DFT results

formula; space group; case; functional; remark; static dielectric constant; expt.
rock-salt MgTe; -; -; GGA-PBEsol; -; 23.1; MgTe (β, wurtzite, P63mc): static permittivity = 6.1
K2 Li2 Se4 Ti1; C222; -; r²SCAN; -; 10.7; -
CaMg2CdO4; Cmmm; -1.5% biaxial strain in the (001) plane; GGA-PBEsol; -; 26.5; -
Ba1 Ca1 Te3 Zn1; Cmcm; strained +2.25% in shear between [001] and [100]; r²SCAN; -; 13.5; -
Mg1 Se1 Te4 Zn4; Imm2; ε_[001] = +1.2%, uniaxial; r²SCAN; -; 9.9; -
Ag1 Br6 Ca2 Na1; R3; -; r²SCAN; -; 7.1; -
Sr4H3F5; P-43m; -; GGA-PBEsol; -; 7.8; -
F6 P1 Tl1; R-3m; (0001) biaxial strain, ε = +0.8%; r²SCAN; -; 8.9; -
Mg1 Se3 Zn2; Cmc21; -; GGA-PBEsol; -; 9.0; -
NaAcSbH; P-6m2; -; GGA-PBEsol; doubtful; 23.8; -
Al3 As3 In2 P2; R3m; (0001) biaxial strain, ε = +1%; GGA-PBEsol; doubtful; 12.8; -
Cs1 H3 Na2; Immm; -; r²SCAN; -; 8.8; -
Ge1 O4 Zr1; I41/amd; -; GGA-PBEsol; -; 14.9; -
Ag1 As1 O4 Zn1; I-4; (001) biaxial strain, ε = -0.75%; GGA-PBEsol; -; 8.4; -
Ag2HgBr2I2; P1; +1.5% biaxial strain in the (010) plane; GGA-PBEsol; doubtful; 9.1; -
Ba1 F5 Y1; P4/mmm; -2.25% biaxial strain in (001), no Poisson relaxation; r2SCAN+D3(BJ); -; 9.8; -